optB86b-vdW on r2SCAN geometries run on titanium carbosilicide (P63/mmc, No. 194), vacancy-mediated migration of manganese, replacing silicon, with a silicon-site vacancy as its partner finished: magnetic moment of the manganese atom in the minimum-energy configuration = 2.74 Bohr magnetons
PBEsol on r2SCAN geometries run on iridium monosilicide (Pnma, No. 62), point defect Mn_{i} finished: magnetic moment on the Mn atom = 1.39 Bohr magnetons
r2SCAN run on Ir (Fm-3m), Mn-H pair (Mn on Ir's site and interstitial H), 108-site supercell, 4.30 Å apart, sharing 1 host neighbour, H beside 6 Ir finished: magnetic moment on the Mn atom = 3.54 Bohr magnetons, magnetic moment on the H atom = 0.00 Bohr magnetons
r2SCAN run on RuSi (Pm-3m), Mn migration by the interstitial mechanism finished: magnetic moment of the manganese atom in the minimum-energy configuration = 3.78 Bohr magnetons, ground-state relaxation volume = 26.0 Å³, shortest Mn-Ru distance in the lowest-energy state = 2.62 angstrom, shortest Mn-Si distance in the lowest-energy state = 2.65 angstrom